Calculated properties

transition-state theory on r²SCAN+rVV10 gives the reaction Ru(EtCp)2 → Ru(EtCp)* + EtCp* (Ru(EtCp)2 = bis(ethylcyclopentadienyl)ruthenium) at a full inhibitor layer of aniline (bound by aniline → C6H6N* + ½ H2; 2.0 per nm²) on clean Co(0001) surface (1.47 nm² slab cell, gas phase at 10 Pa) (remark: not checked against measurements; from a constrained structure, not a true saddle; the inhibitors move aside, over an unknown barrier; the product can fall back, so it assumes a further step that takes 1 s; with estimated vibrations) a log10 of the net rate per site in s⁻¹, ignoring competing reactions (150 °C) of -13.1, a log10 of the net rate per site in s⁻¹, ignoring competing reactions (250 °C) of -11.9 and a log10 of the net rate per site in s⁻¹, ignoring competing reactions (350 °C) of -12.0.

HISS predicts that a regular O atom near the interface of amorphous Al2O3 on amorphous InGaZnO4 (3.2 Å into the amorphous Al2O3 from interface 1, total charge +1, reaction: O-H → H on another O, sought towards the channel's middle) (remark: one path at one site in one model; the products have a lower arrangement; not checked against measurements) has a reverse barrier of 0.74 eV and a reaction energy (final less initial state) of 0.06 eV.

rev-vdW-DF2 predicts that Sn-doped Pd(111) (one substitutional dopant, site 4.5 Å below the surface) has a height of Sn above the clean surface's top atoms of -4.47 Å, a displacement of Sn from the lattice site of 0.04 Å, a distance from Sn to the nearest Pd of 2.77 Å, a Bader charge of Sn of 0.94 e and a largest displacement of a host atom of 0.06 Å.

PBE0-D3(BJ)/SMD//B3LYP-D4 gives the rupture of the silicon–silicon bond in a Si(OH)3-SiH3 cluster representing silicon by HF together with H3O⁺ in aqueous medium (3 extra explicit H2O, [preassociated etchant] = 1 M, associative alternative to the lowest-energy path found) (remark: this method missed its lab check) a Gibbs energy barrier at 25 °C (largest rise from the reactants or any minimum reached first) of 105.0 kJ/mol.

r²SCAN-D4//ωB97X-D3(BJ) gives the gas-phase ion-pair formation e⁻ + GaMe2Cl → GaMe2⁺ + Cl⁻ + e⁻ (remark: not checked against measurements) a thermochemical threshold energy at 0 K of 7.12 eV.

ωB97M-V//ωB97X-D3(BJ) gives the product complex of the gas-phase reaction Al(CH3CH(CH3)O)(CH3)2 + Si(OH)(NH2)3 → Al(OSi(NH2)3)(CH3)2 + CH3CH(CH3)OH (singlet; second reactant: a molecular model of a silanol on nitride; surface modeled: silicon nitride) (remark: not checked against measurements) an enthalpy at 298 K relative to the separated reactants of -147.1 kJ/mol.

transition-state theory on r²SCAN+rVV10 predicts that tricarbonyl(trimethylenemethane)ruthenium adsorbed on a full inhibitor layer of 2,2,6,6-tetramethyl-3,5-heptanedione (enol) (bound by Hthd + NH2* → C11H19O2* + NH3; 1.7 per nm²) on amorphous Si3N4 with 4.3 NH2 and 4.3 NH per nm² (1.16 nm² cell) (remark: not checked against measurements; one patch of a glass that a learned potential made; the slab has a lower form; with estimated vibrations) has a log10 of the rate constant of molecular desorption in s⁻¹ (150 °C) of 12.6.

r²SCAN+rVV10 gives one Kr atom in a-C:H network whose H atomic fraction is 36% (represented by C96H54) (site: one cell's bottleneck, ring: 24 C, center to nearest atom of undisturbed glass: 1.75 Å, shortest contact: Kr–H 2.17 Å) (remark: the glass is a bond-switching model) a length of the hop over the barrier of 4.7 Å, a largest net move of an atom of the glass in the hop over the barrier of 0.5 Å, a barrier of that single hop from its shallower side (at coarser settings) of 1.55 eV and a barrier of that single hop from its deeper side (at coarser settings) of 2.39 eV.

r²SCAN+rVV10 predicts that a Hf atom (bonded to 4 Cl, and to 2 Ir of the surface) of intact adsorbed HfCl4 on clean Ir(111) surface (coverage 0.98 × 10¹⁴ cm⁻²) has a shortest bond length Hf-Cl of 2.33 Å, a longest bond length Hf-Cl of 2.51 Å, a shortest bond length Hf-Ir (to the surface) of 2.54 Å, a longest bond length Hf-Ir (to the surface) of 3.02 Å and a height above the adsorbate-free surface's top heavy atom of 2.4 Å.

RPBE on rescaled rev-vdW-DF2 geometries gives Si in place of one Ti atom 1.0 Å below the Si-terminated C49-TiSi2(021) surface (axes a < c < b) (remark: the same calculation in rev-vdW-DF2 missed its lab check on pure metals; the real surface would probably be partly covered by its own adatoms) a substitution energy (Si taken from solid Si, Ti returned to solid Ti) of 2.63 eV.

detailed balance with unit sticking on rev-vdW-DF2 predicts that N/Ti-terminated TiN(100) with adsorbed CH2NH (remark: this method missed its lab check on binding energies) has a log10 of the desorption rate constant in s⁻¹ (200 °C) of 6.0, a log10 of the desorption rate constant in s⁻¹ (300 °C) of 7.8 and a log10 of the desorption rate constant in s⁻¹ (400 °C) of 9.0.

HSE06-D3(BJ)//r²SCAN+rVV10 predicts that the reaction Ga(CH3)3(g) → Ga(CH3)2* + CH3* (dissociative adsorption; Ga(CH3)2 goes to the N atom and CH3 to the Ga atom) at two bonded surface atoms (bare Ga and bare N) on +3.0% biaxially strained clean GaN(10-10) (1.40 nm² slab cell) (remark: not checked against measurements) has an adsorption energy before reaction (negative if bound) of -1.71 eV and a reaction energy (from the separated reactants to the product) of -2.61 eV.